First-principles data

Formula, Symmetry, Method, Heat of formation [eV/atom]
ErCuIn, P6̄2m, r2SCAN, -0.51
Sc₄C₂TeSe, P6̄m2, r2SCAN, -1.21
MnNi₄Pt, F4̄3m, r2SCAN, -0.14
Zr₆IrGa₂, P6̄2m, r2SCAN, -0.58
CaSc₂In₃, P4/mmm, r2SCAN, -0.52
Bi2MgTiO6, P1, r2SCAN, -2.24
Nb₅Ru₆Pd, Immm, r2SCAN, -0.27
CuAgSb, I4/mmm, r2SCAN, 0.07
CrPd, Pnma, r2SCAN, -0.10
MgFeIr₄Ga₂, P4/mmm, r2SCAN, -0.46
Ba₄Pd₄In, P4₂/n, r2SCAN, -0.54
Ca₂InGe, Amm2, r2SCAN, -0.67
C21H14O2Se, P1, r²SCAN+rVV10, -0.04
La₄Co₂Sn, Cc, r2SCAN, -0.22
Ag₄CuF₇, C2/m, r2SCAN, -1.36
RbH₂Cl, Pmmn, r²SCAN+rVV10, -1.11